Crystal, Symmetry, System, Theory, Remark, E_vac − E_VBM [eV]
CuBiO3, -, "(001) film, about 13 Å thick (on the ordered crystal's own axes)", HSE06, -, 6.2
monoclinic NiC4N2H8O4, #12, "sheet, 2 layers", PBEsol, -, 4.7
scheelite-type ScVO4 (101), #88, 13.2 Å film, HSE06, -, 7.6
monoclinic NiWO4 (001), #14, 7.5 Å film, PBEsol+U, doubtful: the cell's symmetry or starting geometry may have kept it from a lower structure, 6.6
cubic Cs2KIrH6 (110), #225, 9.3 Å film, LDA, -, 3.7
AsS2, -, "neutral S vacancy (next to 2 As) in a sheet, 30-atom cell", vdW-DF2, doubtful, 5.8
monoclinic SrYCuS3 (010), #11, 5.8 Å film, HISS, -, 5.4
In2AlGaS3Se, -, sheet, LDA, doubtful, 6.4
monoclinic Cu2CdSiSe3Te (010), #8, 12.3 Å film, r2SCAN, -, 5.4
LaLuO3, P3m1, "(11-20) surface, 7.5 Å film", HSE06@PBE, -, 5.5
monoclinic CaLaCuTe3 (010), #11, 6.4 Å film, PBEsol, -, 4.2
WTe2, -, "Se replacing Te in a sheet, 4.17% Se", HISS+SOC, -, 4.8
monoclinic AgCd2GaSe4 (010), #8, 8.4 Å film, r2SCAN+D4, -, 5.7
Rb2NiH4, -, "(100) film, about 9 Å thick (on the ordered crystal's own axes)", HSE06, -, 4.5
Bi2STeI2, Pm, "sheet, 1 layer", rVV10, doubtful, 6.3
tetragonal SrPbSe2 (110), #123, 18.4 Å film, LDA, -, 4.6
Cd5ZnS2Se4, P31m, "(10-10) surface, 12.6 Å film", PBEsol, -, 5.8
alpha-cristobalite GeO2 (101), #92, 4.1 Å film, SCAN+rVV10, -, 8.7
WMo3Se4Te4, -, sheet, LDA, doubtful, 5.7
tetragonal ordered Cd0.5Zn0.5S (100), #115, 5.9 Å film, PBEsol, -, 5.8
monoclinic Pb2HgS3 (010), #12, 14.8 Å film, HSE06, -, 5.4
ordered GeS0.25Se0.75, -, sheet, PBEsol, -, 4.3
tetragonal Cu2HgSiS4 (100), #121, 13.5 Å film, HSEsol+SOC, -, 6.4
orthorhombic PuI3, #63, "sheet, 2 layers", r2SCAN+D3(BJ), -, 5.6
Ti2SnPtSe8, C2/m, "sheet, 1 layer", HSE06+D3, -, 5.8
monoclinic Cs2Cd2SPo2 (010), #12, 11.8 Å film, r2SCAN+rVV10, -, 4.7
anti-CdCl2-type Cs2O, R-3m, "(11-20) surface, 12.4 Å film", PBEsol, -, 2.2
CaAl2Si2-type BaMg2As2 (11-20), -, 13.4 Å film, LDA, -, 3.9
tetragonal ordered PbS0.5Se0.5 (110), #141, 6.4 Å film, TASK, -, 4.1
In2AlP3, Cmc21, "(110) surface, 4.0 Å film", HSE12, -, 6.2
orthorhombic ordered WSe0.5Te1.5, #26, "sheet, 3 layers", LDA, doubtful, 4.5
tetragonal In2AlNAs2 (100), #119, 7.9 Å film, r2SCAN, -, 4.8